Simulation summary

OH(ad) on a Mo(110) slab preloaded with 2.3 C5H4Et groups per nm², lateral cell area: 1.75 nm²; rev-vdW-DF2; d(O_ads–Mo_surf), shortest 2.14 angstrom; intramolecular O–H bond length of the adsorbed species 0.98 angstrom